Calculated properties

[DFT-r2SCAN] amorphous InGaZnO4, Zn atom (neighbours O at 1.92, 1.98 and 2.14 Å; H at 1.64 Å; nearest metal Zn at 2.72 Å; 1.64 Å from the defect) at an O vacancy holding one H (charge -1; as H on metal; the missing O was bonded to 2 In, 1 Ga and 1 Zn; nearest metals In at 1.6 Å, In at 2.0 Å, Zn at 2.2 Å, Ga at 3.3 Å and Ga at 3.4 Å) (remark: such values missed their lab check; a learned potential made the glass; metals trap two of the electrons, and in HSE06 such forms are almost never as stable as charge +1; the sign means little, as η is near 1): zinc-67 quadrupolar coupling C_Q = 22.5 MHz, η (EFG) = 0.95